[rev-vdW-DF2//r²SCAN+rVV10] bare (111) facet of bixbyite-structured In₂O₃, reaction In* + 3 HCl(g) + CO(g) → In vacancy holding 3 H + InCl3(CO)(g) at a top In atom (originally bonded to 5 O), in-plane supercell area: 1.78 nm2 (remark: not checked against measurements; the last uptake includes an O atom's return to its site): ΔE_rxn per atom removed (overall reaction) = -1.58 eV
[RPBE//r²SCAN+rVV10] CoCl₂ bulk phase [R-3m], etch reaction CoCl2(s) + C2H6(g) → CoCl(C2H5)(g) + HCl(g) (remark: only r2SCAN+rVV10 has a lab check's verdict; another spin state is close in energy): ΔE_rxn per atom removed (overall reaction) = 2.64 eV
[HSE06-D3(BJ)//r²SCAN+rVV10] bulk MgCl2 [R-3m], etch reaction MgCl2(s) + NH3(g) → MgCl(NH2)(g) + HCl(g) (remark: only r2SCAN+rVV10 has a lab check's verdict): ΔE_rxn per atom removed (overall reaction) = 4.29 eV
[RPBE//r²SCAN+rVV10] HfF₄(100) surface, reaction Hf* + 4 F* + 2 Sn(acac)2(g) → Hf vacancy + HfF2(acac)2(g) + 2 SnF(acac)(g) at a top Hf atom (originally bonded to 6 F), in-plane supercell area: 1.52 nm2 (remark: r2SCAN+rVV10 missed its lab check on which materials etch): ΔE_rxn per atom removed (overall reaction) = -0.15 eV
[RPBE//r²SCAN+rVV10] ZnO bulk phase [P63mc], etch reaction ZnO(s) + 2 Htfac(g) → Zn(tfac)2(g) + H2O(g) (tfac = trifluoroacetylacetonate) (remark: only r2SCAN+rVV10 has a lab check's verdict): ΔE_rxn per atom removed (overall reaction) = -0.20 eV
[r²SCAN+rVV10] amorphous AlF₃, reaction Al* + 3 F* + 3 SiI4(g) → Al vacancy + AlI3(g) + 3 SiFI3(g) at a top Al atom (originally bonded to 5 F), in-plane supercell area: 1.39 nm2 (remark: this method missed its lab check on which materials etch; one site of one small amorphous model): ΔE_rxn per atom removed (overall reaction) = 3.63 eV
[RPBE//r²SCAN+rVV10] InF₃(011̄2) surface, reaction In* + 3 F* + 2 Zn(C2H5)2(g) → In vacancy + InF(C2H5)2(g) + 2 ZnF(C2H5)(g) at a top In atom (originally bonded to 6 F), in-plane supercell area: 1.17 nm2 (remark: r2SCAN+rVV10 missed its lab check on which materials etch): ΔE_rxn per atom removed (overall reaction) = 2.25 eV
[HSE06-D3(BJ)//r²SCAN+rVV10] bare (110) surface of rutile SnO₂, reaction Sn* + 4 Hhfac(g) → Sn vacancy holding 4 H + Sn(hfac)4(g) at a top Sn atom (originally bonded to 5 O), in-plane supercell area: 1.29 nm2 (remark: r2SCAN+rVV10 missed its lab check on which materials etch; sensitive to the slab's thickness): ΔE_rxn per atom removed (overall reaction) = -1.33 eV
[RPBE//r²SCAN+rVV10] amorphous Al2O3 with 7.2 F per nm², reaction Al* + 3 F* + 3 H(Me2amd)(g) → Al vacancy + Al(Me2amd)3(g) + 3 HF(g) (Me2amd = N,N'-dimethylacetamidinate) at a top Al atom (originally bonded to 2 O and 2 F), 1.11 nm² cell (remark: r2SCAN+rVV10 missed its lab check on which materials etch; one patch of a glass that a learned potential made; the surface is metastable, as it has a lower form): ΔE_rxn per atom removed (overall reaction) = 3.30 eV
[r²SCAN+rVV10] amorphous HfF₄, reaction Hf* + 4 F* + Zn(C2H5)2(g) → Hf vacancy + HfF3(C2H5)(g) + ZnF(C2H5)(g) at a top Hf atom (originally bonded to 6 F), in-plane supercell area: 1.39 nm2 (remark: this method missed its lab check on which materials etch; one site of one small amorphous model): ΔE_rxn per atom removed (overall reaction) = 4.02 eV
[r²SCAN+rVV10] NiCl₂(101̄4) surface, reaction Ni* + 2 Cl* + PMe3(g) → Ni vacancy + NiCl2(PMe3)(g) at a top Ni atom (originally bonded to 5 Cl), in-plane supercell area: 1.44 nm2 (remark: not checked against measurements; a structure isn't fully relaxed; another spin state is close in energy): ΔE_rxn per atom removed (overall reaction) = 1.70 eV
[rev-vdW-DF2//r²SCAN+rVV10] amorphous HfO2 with 6.7 F per nm², reaction Hf* + 4 F* + H(Me2amd)(g) → Hf vacancy + HfF3(Me2amd)(g) + HF(g) (Me2amd = N,N'-dimethylacetamidinate) at a top Hf atom (originally bonded to 5 F and 1 O), 1.19 nm² cell (remark: r2SCAN+rVV10 missed its lab check on which materials etch; one patch of a glass that a learned potential made; the surface is metastable, as it has a lower form): ΔE_rxn per atom removed (overall reaction) = 3.65 eV
[RPBE//r²SCAN+rVV10] ZnF₂ bulk phase [P42/mnm], etch reaction ZnF2(s) + Hhfac(g) → ZnF(hfac)(g) + HF(g) (remark: only r2SCAN+rVV10 has a lab check's verdict): ΔE_rxn per atom removed (overall reaction) = 1.03 eV
[r²SCAN+rVV10] amorphous AlOF, reaction Al* + 3 F* + 2 HCl(g) → Al vacancy + AlFCl2(g) + 2 HF(g) at a top Al atom (originally bonded to 4 F and 2 O), with surface reconstruction, 1.39 nm² surface cell (remark: this method missed its lab check on which materials etch; one site of one small amorphous model): ΔE_rxn per atom removed (overall reaction) = 6.02 eV
[HSE06-D3(BJ)//r²SCAN+rVV10] LaF₃ bulk phase [P-3c1], etch reaction LaF3(s) + NH3(g) → LaF3(NH3)(g) (remark: only r2SCAN+rVV10 has a lab check's verdict): ΔE_rxn per atom removed (overall reaction) = 3.46 eV
[rev-vdW-DF2//r²SCAN+rVV10] MnCl₂(101̄4) surface, reaction Mn* + 2 Cl* + Hhfac(g) → Mn vacancy + MnCl(hfac)(g) + HCl(g) at a top Mn atom (originally bonded to 5 Cl), in-plane supercell area: 1.58 nm2 (remark: r2SCAN+rVV10 missed its lab check on which materials etch): ΔE_rxn per atom removed (overall reaction) = 2.20 eV
[RPBE//r²SCAN+rVV10] YF₃(010) surface, reaction Y* + 3 F* + 3 CH3OH(g) → Y vacancy + Y(OCH3)3(g) + 3 HF(g) at a top Y atom (originally bonded to 8 F), in-plane supercell area: 1.66 nm2 (remark: r2SCAN+rVV10 missed its lab check on which materials etch): ΔE_rxn per atom removed (overall reaction) = 5.37 eV
[r²SCAN+rVV10] GaF₃ bulk phase [R-3c], etch reaction GaF3(s) + 2 PMe3(g) → GaF3(PMe3)2(g): ΔE_rxn per atom removed (overall reaction) = 0.29 eV
[r²SCAN+rVV10] MgF₂ bulk phase [P42/mnm], etch reaction MgF2(s) + 2 pyridine(g) → MgF2(py)2(g) (py = pyridine): ΔE_rxn per atom removed (overall reaction) = 1.73 eV
[HSE06-D3(BJ)//r²SCAN+rVV10] β-ZrF4(100), reaction Zr* + 4 F* + CH3OH(g) → Zr vacancy + ZrF3(OCH3)(g) + HF(g) at a top Zr atom (originally bonded to 6 F), 1.54 nm² cell (remark: r2SCAN+rVV10 missed its lab check on which materials etch): ΔE_rxn per atom removed (overall reaction) = 3.42 eV
[r²SCAN+rVV10] ZnCl₂(100) (δ polymorph), reaction Zn* + 2 Cl* + pyridine(g) → Zn vacancy + ZnCl2(py)(g) (py = pyridine) at a top Zn atom (originally bonded to 4 Cl), in-plane supercell area: 1.82 nm2 (remark: not checked against measurements): ΔE_rxn per atom removed (overall reaction) = 1.38 eV
[HSE06-D3(BJ)//r²SCAN+rVV10] LaCl₃(101̄0) surface, reaction La* + 3 Cl* + NH3(g) → La vacancy + LaCl3(NH3)(g) at a top La atom (originally bonded to 8 Cl), in-plane supercell area: 1.96 nm2 (remark: not checked against measurements): ΔE_rxn per atom removed (overall reaction) = 3.83 eV
[HSE06-D3(BJ)//r²SCAN+rVV10] NiF₂ bulk phase [P42/mnm], etch reaction NiF2(s) + HCl(g) → NiFCl(g) + HF(g) (remark: only r2SCAN+rVV10 has a lab check's verdict): ΔE_rxn per atom removed (overall reaction) = 2.65 eV
[HSE06-D3(BJ)//r²SCAN+rVV10] clean monoclinic HfO₂(1̄11) surface, reaction Hf* + 4 Hhfac(g) → Hf vacancy holding 4 H + Hf(hfac)4(g) at a top Hf atom (originally bonded to 6 O), in-plane supercell area: 1.31 nm2 (remark: r2SCAN+rVV10 missed its lab check on which materials etch): ΔE_rxn per atom removed (overall reaction) = -2.63 eV
[RPBE//r²SCAN+rVV10] SnF₄(001) surface, reaction Sn* + 4 F* + 3 Hhfac(g) → Sn vacancy + SnF(hfac)3(g) + 3 HF(g) at a top Sn atom (originally bonded to 6 F), in-plane supercell area: 1.65 nm2 (remark: r2SCAN+rVV10 missed its lab check on which materials etch): ΔE_rxn per atom removed (overall reaction) = 2.22 eV